Simulation summary

With PBE, we obtain for Y4As2Se3 (space group P-6m2) a Voigt–Reuss–Hill shear modulus of 21.44 GPa, a Hill-averaged Young's modulus of 57.06 GPa, an elastic stiffness coefficient c11 of 96.62 GPa, an elastic stiffness coefficient c12 of 53.48 GPa, an elastic stiffness coefficient c13 of 23.64 GPa and an elastic stiffness coefficient c33 of 111.5 GPa.
With MACE-MPA-0 (machine-learned potential), we obtain for ZnSiN2 (space group P3m1) a Voigt–Reuss–Hill shear modulus of 87.14 GPa, a Hill-averaged Young's modulus of 222.3 GPa, an elastic stiffness coefficient c11 of 289.2 GPa, an elastic stiffness coefficient c12 of 105.1 GPa, an elastic stiffness coefficient c13 of 76.14 GPa and an elastic stiffness coefficient c33 of 401.5 GPa.